Calculated properties

Ba2PbTiO6 in Fm-3m, #225 (biaxial ε_∥ = +2%, (001) plane) was studied in PBEsol, where its theoretical E_g (direct) equals 1.421 eV.